First-principles data

An ordered monolayer of the alcohol C12H26O (R-OH → RO* + ½ H2, R = dodecyl) on bare Ir(111) was studied in r2SCAN+rVV10 on rev-vdW-DF2 geometries (remark: this kind of calculation missed its lab check), where its grafting density σ with minimum energy per molecule (σ = 3.93, 4.49 or 5.24) equals 3.93 molecules/nm². An ordered monolayer of the amine C12H27N (R-NH2 → RNH2*, R = dodecyl) on Ni(111) (clean surface) was studied in BEEF-vdW on rev-vdW-DF2 geometries (remark: this kind of calculation missed its lab check), where its grafting density σ with minimum energy per molecule (σ = 3.85, 4.81 or 5.5) equals 4.81 molecules/nm². An ordered monolayer of the sulfonic acid C10H5F17O3S (R-SO3H → RSO3* + H*, R = 1H,1H,2H,2H-perfluorodecyl, H* on a surface anion) on clean (001) surface of monoclinic ZrO$_{2}$ was studied in rev-vdW-DF2 (remark: this kind of calculation missed its lab check; at one density or more, includes a rearrangement of the surface), where its grafting density σ with minimum energy per molecule (σ = 1.86, 2.48 or 3.73) equals 1.86 molecules/nm². An ordered monolayer of the thiol C11H22S (R-SH → RS* + ½ H2, R = undec-10-enyl) on bare (110)-oriented NiAl surface was studied in r2SCAN+rVV10 on rev-vdW-DF2 geometries (remark: this kind of calculation missed its lab check), where its preferred areal density based on per-molecule energy (3.46 versus 4.33) equals 3.46 molecules/nm². Within BEEF-vdW on rev-vdW-DF2 geometries, an ordered monolayer of the carboxylic acid C7H6O2 (R-COOH → RCOO* + H*, R = phenyl, H* on a surface anion) on bare tetragonal SrTiO3(001), TiO2-ended (remark: this kind of calculation missed its lab check) is found to have a grafting density σ with minimum energy per molecule (σ = 2.2, 3.3 or 4.95) of 2.20 molecules/nm². Within r2SCAN+rVV10 on rev-vdW-DF2 geometries, an ordered monolayer of the thiol C12H26S (R-SH → RS* + H*, R = dodecyl, H* on a surface anion) on bare (100)-oriented MgO surface (remark: this kind of calculation missed its lab check; at one density or more, protons moved, so the layer isn't quite the equation's product) is found to have a grafting density σ with minimum energy per molecule (σ = 3.25, 3.79 or 4.55) of 4.55 molecules/nm². An ordered monolayer of the carboxylic acid C19H38O2 (R-COOH → RCOO* + ½ H2, R = octadecyl) on bare Ru(0001) was studied in r2SCAN+rVV10 on rev-vdW-DF2 geometries (remark: this kind of calculation missed its lab check), where its grafting density σ with minimum energy per molecule (σ = 3.97, 4.54 or 5.29) equals 4.54 molecules/nm². Within r2SCAN+rVV10 on rev-vdW-DF2 geometries, an ordered monolayer of the carboxylic acid C12H22O2 (R-COOH → RCOO* + H*, R = undec-10-enyl, H* on a surface anion) on clean (101) facet of anatase-phase TiO$_{2}$ (remark: this kind of calculation missed its lab check) is found to have a grafting density σ with minimum energy per molecule (σ = 2.58, 3.45 or 5.17) of 3.45 molecules/nm². An ordered monolayer of the carboxylic acid C7H6O2 (R-COOH → RCOO* + ½ H2, R = phenyl) on bare Al(111) was studied in r2SCAN+rVV10 on rev-vdW-DF2 geometries (remark: this kind of calculation missed its lab check), where its grafting density σ with minimum energy per molecule (σ = 3.63, 4.15 or 4.84) equals 4.84 molecules/nm². An ordered monolayer of the thiol C11H25NS (R-SH → RS* + ½ H2, R = 11-aminoundecyl) on Cu(100) (clean surface) was studied in BEEF-vdW on rev-vdW-DF2 geometries (remark: this kind of calculation missed its lab check; without the metal adatoms that real thiolates bind), where its grafting density σ with minimum energy per molecule (σ = 3.94, 4.51 or 5.26) equals 4.51 molecules/nm². Within BEEF-vdW on rev-vdW-DF2 geometries, an ordered monolayer of the alcohol C8H18O (R-OH → RO* + H*, R = octyl, H* on a surface anion) on bare (10$\bar{1}$0)-oriented GaN surface (remark: this kind of calculation missed its lab check) is found to have a grafting density σ with minimum energy per molecule (σ = 2.43, 3.04 or 4.06) of 3.04 molecules/nm². An ordered monolayer of the thiol C11H24OS (R-SH → RS* + ½ H2, R = 11-hydroxyundecyl) on Rh(111) (clean surface) was studied in optB88-vdW on rev-vdW-DF2 geometries (remark: this kind of calculation missed its lab check), where its grafting density σ with minimum energy per molecule (σ = 4.02, 4.6 or 5.36) equals 4.02 molecules/nm². An ordered monolayer of the sulfonic acid C8H18O3S (R-SO3H → RSO3* + ½ H2, R = octyl) on bare (110)-oriented RuAl surface was studied in rev-vdW-DF2 (remark: this kind of calculation missed its lab check; r2SCAN+rVV10's magnetism here may be an artefact), where its preferred areal density based on per-molecule energy (3.19 versus 3.99) equals 3.99 molecules/nm². An ordered monolayer of the phosphonic acid C11H25O4P (R-PO(OH)2 → RPO3H* + ½ H2, R = 11-hydroxyundecyl) on Ta(110) (clean surface) was studied in BEEF-vdW on rev-vdW-DF2 geometries (remark: this kind of calculation missed its lab check), where its grafting density σ with minimum energy per molecule (σ = 3.72, 4.35 or 5.21) equals 4.35 molecules/nm². Within r2SCAN+rVV10 on rev-vdW-DF2 geometries, an ordered monolayer of the phosphonic acid C11H25O4P (R-PO(OH)2 → RPO3H* + ½ H2, R = 11-hydroxyundecyl) on Ag(111) (clean surface) (remark: this kind of calculation missed its lab check) is found to have a grafting density σ with minimum energy per molecule (σ = 3.47, 3.97 or 4.63) of 3.97 molecules/nm².